TiNbCrN3 [Imm2]
functional: TPSS
volume: 10 A^3/atom

Mg3H4O5 [P-3m1]
functional: r2SCAN+D3(BJ)
volume: 8 A^3/atom

FeNi3B4 [Cm]
functional: DFT (PBEsol)
volume: 8 A^3/atom

ordered CeCd0.5Hg0.5O3 [R32], under biaxial strain of +2.4% in the (11-20) plane
functional: DFT (PBEsol)
volume: 15 A^3/atom

PtPdSi2 [Pmn21], under biaxial strain of +2% in the (010) plane
functional: DFT-LDA
volume: 15 A^3/atom

TiNb2N3 [C2/m], under biaxial strain of +0.5% in the (001) plane
functional: DFT (PBEsol)
volume: 10 A^3/atom

Na4SbCoO5 [Cmcm]
functional: PBE+U
volume: 14 A^3/atom

cubic Laves phase CaPd2
functional: SCAN
volume: 19 A^3/atom